First-principles data

| Crystal | System | Functional | Remark | Core-level C 1s binding energy (from the vacuum level of the adsorbate-free surface, calibrated to one measured line) [eV] |
|---|---|---|---|---|
| clean monoclinic HfO2(001) surface | C atom (bonded to 2 H and C, and to O of the surface) of intact adsorbed C2H4, at a coverage of 0.95/nm² | r2SCAN ΔSCF on r2SCAN+rVV10 geometries | its lab check passed, but had no case like this; the surface is metastable, as it has a lower form; a bond of the surface opens | 291.43 |